According to r²SCAN, Zr2Pd2GaSb [R3m] has a formation energy from the elements of -0.86 eV per atom. At the PBE0 level, matlockite-type lead fluorobromide shows a formation energy from the elements of -1.74 eV per atom. At the r²SCAN level, BaCa2Bi2 [P-3m1] shows a formation energy from the elements of -1.15 eV per atom. According to HSEsol, LaHS [P63/mmc] has a formation energy from the elements of -1.85 eV per atom. According to GGA-PBE, CsKHfTe3 [Cmcm] has a formation energy from the elements of -0.94 eV per atom. According to GGA-PBE, full-Heusler LiPd2Ge has a formation energy from the elements of -0.60 eV per atom. According to r²SCAN+rVV10, Zn2AsI [I-42d] has a formation energy from the elements of -0.38 eV per atom. According to r²SCAN, LiScGe [P6_3mc] has a formation energy from the elements of -0.71 eV per atom.